At the transition-state theory on r2SCAN+rVV10 level, tetraisopropoxohafnium adsorbed on a full inhibitor layer of (dimethylamino)trimethylsilane (bound by SiMe3(NMe2) + H* → SiC3H9* + C2H7N; 2.5 per nm²), less one molecule per cell, on amorphous HfO2 with 6.7 OH per nm² (1.19 nm² cell) (remark: not checked against measurements; one patch of a glass that a learned potential made; with estimated vibrations) shows a Arrhenius activation energy of molecular desorption (250 °C) of 1.12 eV, a log10 of the prefactor of molecular desorption in s⁻¹ (250 °C) of 19.9, a log10 of the rate constant of molecular desorption in s⁻¹ (150 °C) of 6.5, a log10 of the rate constant of molecular desorption in s⁻¹ (250 °C) of 9.1 and a log10 of the rate constant of molecular desorption in s⁻¹ (350 °C) of 10.8.